Crystal & Space group & Case & Theory & Remark & Result \\
\hline
single gallium solute atom on a substitutional site 4.6 Å below the (100) surface of tungsten & - & - & RPBE on rescaled rev-vdW-DF2 geometries & the same calculation in rev-vdW-DF2 missed its lab check on pure metals & Ga-on-W defect formation energy E$_f$ (chemical potentials: gas-phase GaH$_3$ − 3/2 H$_2$ for Ga, elemental solid for W) -0.04 eV \\
low-density amorphous InGaZnO$_4$ (5.24 g/cm³) & - & O atom (bonded to 2 In and 2 Zn; 3.11 Å from the defect) at interstitial H (charge +1; as a hydroxyl; nearest metals In at 2.6 Å, Zn at 2.6 Å, Ga at 2.7 Å, In at 2.8 Å and Zn at 2.8 Å) & HSE06 on r2SCAN geometries & such values missed their lab check; a learned potential made the glass & nuclear quadrupole coupling constant C_Q of ¹⁷O -3.88 MHz \\
4H-SiC & P63mc & Y on Si's site, in its lowest form at each charge & r²SCAN & not checked against measurements & algebraically smallest eigenvalue of P$_{ij}$, the elastic dipole tensor, in the 0 charge state (positive if the crystal expands) 15.2 eV; second-largest principal component of the elastic dipole tensor for charge state 0 (positive if the defect expands the lattice) 21.4 eV; largest principal value of the elastic dipole tensor in charge state 0 (positive for lattice expansion) 23.6 eV \\
B substituting for Si at the Σ3 (112)[1-10] symmetric tilt grain boundary in fluorite CoSi2 & - & one solute atom per 1.04 nm² & RPBE & not checked against measurements; the fracture surfaces are metastable & Rice-Wang embrittlement energy per solute atom, signed negative for embrittlers and positive for cohesion enhancers, solute at its lowest-energy site on either fracture surface -0.34 eV \\
[Ru(NH$_3$)$_4$(H$_2$O)$_2$]²⁺ complex in water & - & singlet with an octahedral ligand arrangement & B3LYP-D4/C-PCM with no outer waters & - & max. harmonic vib. freq. 3814 cm^-1 \\
intermediate in the aqueous cleavage of the Si-O bond of Si(OSiH3)2(CH3)-OSiH3 (a cluster model of a low-k organosilicate) by F⁻ & - & 3 further explicit waters, etchant at 1 mol/L, associative path; at this point: adduct & ωB97M-V/SMD//B3LYP-D4 & - & Si-O WBO (bond to leaving group) 0.48; IAO atomic charge at the Si centre 1.80 e; partial charge on the leaving oxygen from intrinsic atomic orbital analysis -1.01 e; bond order (Wiberg) of the new Si–F linkage 0.46 \\
cubic BP & - & Ta$_{B}$, neutral charge state, spin moment 2 μ$_B$, defect density 1×10²⁰ cm⁻³ & PBEsol (partly with r2SCAN force constants) + T-matrix and Boltzmann transport & the same calculation in r2SCAN missed its lab check; leaves out scattering by the defect's spin or reorientation; from a small supercell, whose images affect the defect strongly & 300 K lattice thermal conductivity with phonon MFPs boundary-limited to 20 nm 23.6 W/(m K); 300 K lattice thermal conductivity with phonon MFPs boundary-limited to 100 nm 47.6 W/(m K); 300 K lattice thermal conductivity with phonon MFPs boundary-limited to 1000 nm 71.1 W/(m K) \\
wurtzite ZnO with Mg on 33.3% of the cation sites & - & stress-free, one quasi-random Zn32Mg16O48 cell & r2SCAN+rVV10 & - & average QTAIM atomic charge of Zn 1.28 e; average QTAIM atomic charge of Mg 1.73 e; average QTAIM atomic charge of O -1.43 e \\
H⁺ dissociation from aqueous [Cu(C$_2$O$_4$)(H$_2$O)]⁻ to form [Cu(C$_2$O$_4$)(OH)]²⁻ & - & ligand, in any protonation state: oxalate & r2SCAN-D4/SMD//B3LYP-D4 with 12 explicit outer waters & the same calculation in ωB97M-V/SMD missed its lab check; the method's mean absolute error on like measurements is 2.6 log units & negative base-10 logarithm of the acid dissociation constant at 25 °C 8.2 \\
CH$_2$CH adsorbed on HfN(100) exposing both Hf and N atoms & - & - & rev-vdW-DF2 & the program warned about an electronic state & net Bader charge of the adsorbate -0.74 e; adsorption-induced work function change at a coverage of one adsorbate per 1.03 nm² 0.22 eV; wavenumber of the stiffest harmonic adsorbate mode 3018 cm^-1 \\
electron-attachment-induced fragmentation of gaseous Pd(OH) into OH⁻ and a neutral palladium atom & - & - & CCSD(T)//ωB97X-D3(BJ) & not checked against measurements & E$_{th}$ (thermochemical, 0 K) 0.56 eV \\
Σ3 (112) symmetric tilt grain boundary about the [1$\bar{1}$0] axis in CsCl-type NiAl, with Ag substituting for Ni & - & segregant areal density 4.98 nm^-2 & LAK + Landauer transport & the same calculation in r2SCAN missed its lab check on pure metals' clean boundaries; the solute changed the boundary's structure; may not be converged & RA_doped − RA_clean 0.049 fΩ m²; specific resistance 0.355 fΩ m²; mean electron reflection probability 27.1 %; area-normalised Landauer conductance, G/A 0.7628 ×10¹⁵ S/m² \\
amorphous In-Ga-O with In:Ga = 1:2 & - & O atom (neighbours Ga at 1.80 Å (which has 4 O), Ga at 1.88 Å (4 O), In at 2.13 Å (5 O); 1.42 Å from the defect) at an O vacancy (charge +2; the missing O was bonded to 1 In and 2 Ga; nearest metals Ga at 1.7 Å, Ga at 1.9 Å, In at 2.2 Å, In at 3.2 Å and Ga at 3.5 Å) & r²SCAN & not checked against measurements; a learned potential made the glass; without the cell's charged background, about 0.2 eV higher per unit of positive charge; with the core hole its sign may differ & O 1s BE shift (initial state only) vs. mean O BE of the defect-free film 0.41 eV; initial-state ΔBE(O 1s) vs. the same atom without the defect 0.62 eV \\
V_O with added H near the a-Al$_2$O$_3$/a-InGaZn$_4$O$_7$ interface & - & 6.4 Å into the a-InGaZn$_4$O$_7$ from interface 1 & r²SCAN & one site in one model; shallow levels aren't counted; the passivant doesn't stay bonded at the defect; includes a wider rearrangement of the stack & stable charge state q at E$_F$ = E$_V$ (amorphous InGaZn$_4$O$_7$) 3 e; stable charge state at the CBM of amorphous InGaZn$_4$O$_7$ 1 e \\
Ni(CO)4 adsorbed on Ni/Si-terminated NiSi(111) & - & - & detailed balance with unit sticking on optB88-vdW//rev-vdW-DF2 & the same calculation in rev-vdW-DF2 missed its lab check on binding energies; some starts fell apart, so it may be short-lived & lg(k$_{des}$/s⁻¹) at T = 200 °C 7.3; lg(k$_{des}$/s⁻¹) at T = 300 °C 9.2; lg(k$_{des}$/s⁻¹) at T = 400 °C 10.6 \\
aqueous reaction H3PO4 + H6N2O2Si2 (SMILES O[Si]1(O)N[SiH2]N1) → Si(OH)2(NHSiH2NH2)(OP(O)(OH)2) & - & 1 M in pure H2O, no dissociation, no explicit solvent waters & ωB97M-V/SMD//B3LYP-D4 & checked against only a few measurements & ΔG of reaction (25 °C) -121.4 kJ mol⁻¹; ΔE$_{rxn}$ (electronic) -185.5 kJ mol⁻¹ \\